First-principles data

HSE gives the V_O+H complex in a-InZnO with In:Zn = 2:1 (site-averaged) (remark: a learned potential made the glass; not checked against measurements) a ΔE per H for filling the vacancy from H₂(g), q = 0 (empty) → +1 (filled), EF = E_CBM (negative = favorable) of -0.65 eV and a ΔE per H for filling the vacancy from H₂(g), q = +2 (empty) → +1 (filled), EF = E_CBM (negative = favorable) of 0.13 eV. r²SCAN predicts that the metal atom (of those within 4 Å) whose 1s level changes most at an O vacancy (charge +2) in amorphous 2:1:1 indium-gallium-zinc oxide (remark: such values missed their lab check; a learned potential made the glass; some sites include a lasting rearrangement of the glass) has a gallium-71 quadrupolar coupling magnitude C_Q averaged across 4 sites where the atom is gallium of 26.9 MHz, a lowest absolute value of e²qQ/h (C_Q) for ⁷¹Ga among 4 such sites occupied by gallium of 12.1 MHz, a highest gallium-71 quadrupolar coupling magnitude C_Q across 4 sites where the atom is gallium of 39.6 MHz and a 1σ width of the distribution of ⁷¹Ga quadrupolar coupling magnitudes C_Q over 4 sites where that atom is gallium of 14.1 MHz.